Computed values

We ran DFT-r2SCAN on a Si-for-Al substitution (SiAl) in AuAl₂ (purple gold) (Fm-3m, #225) (remark: not checked against measurements) and found that its Si impurity formation energy, referenced to bulk Si and bulk Al is 0.93 eV.